With r²SCAN+D3(BJ), we obtain for orthorhombic AlNbO₄ (aluminium niobate) [Cmmm] a formation energy from the elements of -3.0 eV per atom. With TM, we obtain for orthorhombic Al₃NP₂ [C222] (remark: doubtful: it includes the strain energy of another functional's geometry) a formation energy from the elements of -0.6 eV per atom. Calculations on orthorhombic TaRuCN [Amm2] with DFT-PBEsol yield a formation energy from the elements of -0.2 eV per atom. Calculations on Sc2C3N6 [R-3c] with DFT-PBEsol yield a formation energy from the elements of -0.8 eV per atom. With DFT-PBEsol, we obtain for InGa3AsSb3 [Pm] a formation energy from the elements of -0.1 eV per atom. With DFT-HSE06, we obtain for tetragonal CuTi₄ [I4/mmm] a formation energy from the elements of 0.0 eV per atom. With r²SCAN+rVV10, we obtain for rhombohedral LiInO₂ (lithium indium oxide) [R3̄m] a formation energy from the elements of -2.0 eV per atom. Calculations on Ag6TeS6 [R-3m] with DFT-PBEsol yield a formation energy from the elements of 0.0 eV per atom. With BEEF-vdW, we obtain for Hg6SSe2Te3 [Pm] (remark: doubtful: it includes the strain energy of another functional's geometry) a formation energy from the elements of 0.0 eV per atom. Calculations on orthorhombic ordered Sn₀.₅Ge₀.₂₅Si₀.₂₅ [Pmm2] with DFT-r2SCAN yield a formation energy from the elements of 0.1 eV per atom. With DFT-HSE06, we obtain for monoclinic PbSn₃Ge₂Si₂ [C2] (remark: doubtful: it includes the strain energy of another functional's geometry) a formation energy from the elements of 0.2 eV per atom. With DFT (LDA), we obtain for tetragonal ordered NiGa₀.₂₅Al₀.₇₅ [P4/mmm] a formation energy from the elements of -0.6 eV per atom. With TPSS, we obtain for Ti3W2Ru [P4/mmm] a formation energy from the elements of -0.2 eV per atom. With PET-OMat-S+D3(BJ) (machine-learned potential), we obtain for Zn2Pb2SnS5 [R3m] a formation energy from the elements of -0.6 eV per atom. Calculations on TiCd2Sn [P4/mmm] with LAK yield a formation energy from the elements of 0.1 eV per atom. With DFT-HSE06, we obtain for rhombohedral ordered Zn₀.₇₅Cd₀.₂₅O₂ [R3̄] a formation energy from the elements of -0.7 eV per atom. With r²SCAN+D3(BJ), we obtain for In4HfO8 [C2/m] a formation energy from the elements of -2.2 eV per atom. With DFT-HSE06, we obtain for orthorhombic Mo₅Ta [Cmmm] a formation energy from the elements of -0.1 eV per atom. Calculations on orthorhombic Be₃HgS₂Se₂ [Pmm2] with rSCAN yield a formation energy from the elements of -0.8 eV per atom. Calculations on ZrTiAu [I4mm] with DFT-HSE06 (remark: doubtful: it includes the strain energy of another functional's geometry) yield a formation energy from the elements of -0.4 eV per atom. Calculations on rhombohedral AlTa₂C [R3̄m] with r²SCAN+D3(BJ) yield a formation energy from the elements of -0.5 eV per atom. Calculations on rhombohedral NaHSe (sodium hydrogen selenide) [R3̄m] with SCAN (remark: doubtful: it includes the strain energy of another functional's geometry) yield a formation energy from the elements of -0.7 eV per atom. As measured, NaHSe (phase not stated) has a formation enthalpy of -27.8 kcal/mol (298 K). Calculations on rhombohedral Ga₂Zn₂Pt₂Ag [R3̄m] with DFT-PBEsol yield a formation energy from the elements of -0.4 eV per atom. With vdW-DF2, we obtain for rhombohedral RhRbS₂ [R3m] a formation energy from the elements of -1.0 eV per atom. With DFT-r2SCAN, we obtain for tetragonal Al₂CO (aluminum monoxycarbide) [I4̄2d] a formation energy from the elements of -1.4 eV per atom. With DFT (LDA), we obtain for trigonal YSc₅N₆ [P3̄m1] (remark: doubtful: it includes the strain energy of another functional's geometry) a formation energy from the elements of -2.3 eV per atom. With PET-OMat-S+D3(BJ) (machine-learned potential), we obtain for monoclinic Sc₃BrCl₂I₆ [Cm] a formation energy from the elements of -1.6 eV per atom. With PET-OMAD-S (machine-learned potential), we obtain for ZnInGaSnN4 [Pm] a formation energy from the elements of -0.1 eV per atom. With MACE-MPA-0 (machine-learned potential), we obtain for ullmannite-type IrSbSe [P2₁3] a formation energy from the elements of -0.5 eV per atom. With DFT-r2SCAN, we obtain for RbNaOsO4 [I-4] a formation energy from the elements of -1.5 eV per atom. Calculations on In2SbAsS6 [Pmn21] with PBEsol+D3 (remark: doubtful: it includes the strain energy of another functional's geometry) yield a formation energy from the elements of -0.5 eV per atom. Calculations on tetragonal Cr₂Ba₃S₆ [I4/mmm] with PET-OMat-S (machine-learned potential) yield a formation energy from the elements of -1.4 eV per atom.